Calculated properties

Mo((CH3)3CN)(NH) adsorbed on Mo/N-terminated β-Mo2N(001) | rev-vdW-DF2 (remark: the program warned about an electronic state) | shortest bond between an Mo atom of the adsorbate and an Mo atom of the surface 2.66 angstrom | shortest interfacial N–Mo bond, adsorbate N to surface Mo 2.07 angstrom | intramolecular C–C bond length of the adsorbed species 1.54 angstrom | longest molybdenum-nitrogen bond length in the adsorbate 1.92 angstrom | r(C–N) within the adsorbate 1.46 angstrom